Computed values

Formula, Symmetry, System, Functional, Result
(11-20)-oriented trigonal SrAg2Te2 surface, P-3m1, t_film = 11.6 Å, HSE06, calculated energy gap 1.90 eV
(001)-oriented monoclinic Mg8Rh2Au surface, C2/m, t_film = 18.5 Å, LDA, vacuum work function 3.27 eV